Calculations on the band of the rock of CH3 bonded to C (mixed with the rock of CH3 bonded to N; the highest in wavenumber of 4 such; 3 modes per cell) at the reacting site after the step Ge-H* + Hf(NEtMe)4 → Ge-Hf(NEtMe)3* + HNEtMe on (2×1)-reconstructed Ge(100) surface with each dimer atom capped by a single H (lateral cell size 1.3 nm²) with rev-vdW-DF2 (remark: not checked against measurements; the product may have lower forms) yield an IR intensity per cell from the dynamic dipole normal to the surface of 2.6 km/mol.
With r2SCAN+rVV10, we obtain for the band of the antisymmetric Si-N stretch of NH bonded to two Si (mixed with the bend of NH bonded to two Si; one mode per cell) at the reacting site after the step N-H* + MoCl5 → N-MoCl4* + HCl on NH₂/NH-terminated β-Si₃N₄(0001) (6.0 NH₂ nm⁻², 6.0 NH nm⁻²) (lateral cell size 1.5 nm²) (remark: not checked against measurements; the product may have lower forms; less sure, as it couples to atoms that were held) an IR intensity per cell from the dynamic dipole normal to the surface of 0.6 km/mol.
Calculations on the band of the O-H stretch of hydrogen-bonded OH bonded to Si (one mode per cell) at the reacting site after the step O-H* + RuCp2 → O-Ru(C5H5)* + CpH on α-cristobalite SiO2(101) with 4.9 single silanols per nm² (1.6 nm² cell) with rev-vdW-DF2 (remark: not checked against measurements; the product may have lower forms) yield an IR intensity per cell from the dynamic dipole normal to the surface of 20 km/mol.
With DFT (PBEsol), we obtain for the band of the wag of NH2 bonded to Si (mixed with the Si-N stretch of NH2 bonded to Si; 4 modes per cell) at the reacting site before the step N-H* + HfCl4 → N-HfCl3* + HCl on Si(100)-(2×1) surface made up of H–Si–Si–NH₂ dimers with all NH₂ groups on one side of the row (lateral cell size 1.2 nm²) (remark: not checked against measurements) an IR intensity per cell from the dynamic dipole normal to the surface of 210 km/mol.
Calculations on the band of the skeletal bend at Hf bonded to five F and O (mixed with the skeletal bend at Hf bonded to two F and four O; 2 modes per cell) on amorphous HfO2 with 6.7 F per nm² (1.2 nm² cell) with DFT (PBEsol) (remark: not checked against measurements; one small patch, and a learned potential made the glass; less sure, as it couples to atoms that were held) yield an IR intensity per cell from the dynamic dipole normal to the surface of 25 km/mol.